| compound | space group | case | expt. | functional | remark | result |
|---|---|---|---|---|---|---|
| CsScSeTe | Pmm2 | - | - | GGA-PBE | doubtful | directionally averaged hole effective mass (harmonic mean) 0.915 m_e |
| O<sub>9</sub>Pb<sub>3</sub>SnTi<sub>2</sub> | P4/mmm | - | - | GGA-PBE | doubtful | directionally averaged hole effective mass (harmonic mean) 0.505 m_e |
| ordered GeS<sub>0.25</sub>Se<sub>0.75</sub> | P-1 | - | - | rev-vdW-DF2 | doubtful: the k-points may have missed a band edge, or a crossing of bands | directionally averaged hole effective mass (harmonic mean) 2.204 m_e |
| Mg2SnSiO6 | R3 | -3% uniaxial strain along [0001] | - | LDA | doubtful | directionally averaged hole effective mass (harmonic mean) 2.250 m_e |
| GeO<sub>6</sub>Si<sub>2</sub> | C222 | under an applied pressure of 10 GPa | - | GGA-PBE | doubtful | directionally averaged hole effective mass (harmonic mean) 2.406 m_e |
| Ge3SiO8 | Cmmm | +0.5% biaxial strain in the (100) plane | - | AM05 | - | directionally averaged hole effective mass (harmonic mean) 1.357 m_e |
| O<sub>6</sub>PbSrTi<sub>2</sub> | Pmm2 | - | - | AM05+U | doubtful | directionally averaged hole effective mass (harmonic mean) 1.486 m_e |
| ordered GaTe<sub>0.25</sub>Se<sub>0.75</sub> | P3m1 | uniaxially strained by +1% along [0001], zero transverse strain | - | r²SCAN+D3(BJ) | - | directionally averaged hole effective mass (harmonic mean) 0.236 m_e |
| orthorhombic calcium titanium trioxide | - | under biaxial strain of +2% in the (001) plane | - | GGA-PBEsol | - | directionally averaged hole effective mass (harmonic mean) 1.896 m_e; strain energy per atom 8.974 meV per atom; half-trace of the in-plane stress tensor (compression negative) 6.434 GPa |
| Mg<sub>2</sub>N<sub>4</sub>SiSn | I-4 | under biaxial strain of -2% in the (001) plane | - | GGA-PBEsol | - | directionally averaged hole effective mass (harmonic mean) 1.186 m_e; strain energy per atom 4.880 meV per atom; half-trace of the in-plane stress tensor (compression negative) -3.234 GPa |
| lithium hexachloroniobate | - | two-dimensional (2D) nanosheet | - | r²SCAN | - | directionally averaged hole effective mass (harmonic mean) 2.235 m_e |
| AlAsGa<sub>3</sub>P<sub>3</sub> | Cm | - | - | GGA-PBEsol | - | directionally averaged hole effective mass (harmonic mean) 0.203 m_e |
| B4AlNAs4 | R3m | - | - | GGA-PBEsol | - | directionally averaged hole effective mass (harmonic mean) 0.316 m_e; isotropic shear modulus μ (Hill approximation) 115.7 GPa; aggregate Young's modulus Y (VRH) 273.9 GPa; C<sub>11</sub> 325.8 GPa; C<sub>12</sub> 61.14 GPa |
| barium monoferrite (BaFe<sub>2</sub>S<sub>4</sub>) | - | under biaxial strain of +0.8% in the (001) plane | - | r²SCAN+rVV10 | - | directionally averaged hole effective mass (harmonic mean) 1.741 m_e; highest spin moment of any atom 3.249 μB |
| cristobalite-type BPO4 | I-4 | - | - | r²SCAN | doubtful | directionally averaged hole effective mass (harmonic mean) 3.655 m_e |
| O<sub>6</sub>Sn<sub>5</sub> | P2<sub>1</sub>/c | uniaxially strained by +3.6% along [001], zero transverse strain | - | rev-vdW-DF2 | doubtful | directionally averaged hole effective mass (harmonic mean) 0.848 m_e |
| TaNbS5 | Cm | - | - | LDA | - | directionally averaged hole effective mass (harmonic mean) 0.980 m_e |
| sphalerite (zinc monosulfide) | - | under biaxial strain of +0.8% in the (001) plane | unstrained ZnS (zincblende, F-43m): hole mass 0.59 m_e (300 K) | LDA | - | directionally averaged hole effective mass (harmonic mean) 0.344 m_e; strain energy per atom 0.685 meV per atom |
| ordered WSe<sub>1.25</sub>Te<sub>0.75</sub> | Cm | -0.75% uniaxial strain parallel to [001] | - | PBE+D3(BJ) | - | directionally averaged hole effective mass (harmonic mean) 1.052 m_e; strain energy per atom 0.640 meV per atom; uniaxial stress (+ tensile, − compressive) -1.277 GPa |
| MnSeTe<sub>3</sub>Zn<sub>3</sub> | Amm2 | - | - | LDA | - | directionally averaged hole effective mass (harmonic mean) 0.194 m_e; highest spin moment of any atom 4.130 μB |
| Pb2Hg2SSe3 | Pm | - | - | PBE+SOC | doubtful | directionally averaged hole effective mass (harmonic mean) 0.565 m_e |
| Lu<sub>2</sub>O<sub>7</sub>Zr<sub>2</sub> pyrochlore | - | - | - | GGA-PBEsol | - | directionally averaged hole effective mass (harmonic mean) 1.221 m_e; isotropic shear modulus μ (Hill approximation) 92.00 GPa; aggregate Young's modulus Y (VRH) 235.6 GPa; C<sub>11</sub> 321.5 GPa; C<sub>12</sub> 107.1 GPa |
| B3N2P | Cm | +2.4% uniaxial strain along [010] | - | GGA-PBE | - | directionally averaged hole effective mass (harmonic mean) 0.560 m_e |
| titanium(IV) oxide | Fd-3m | under biaxial strain of +2.4% in the (001) plane | unstrained TiO2 (anatase, I41/amd): hole mass 0.8 m_e (298 K) | GFN1-xTB (tight binding) | doubtful | directionally averaged hole effective mass (harmonic mean) 2.291 m_e |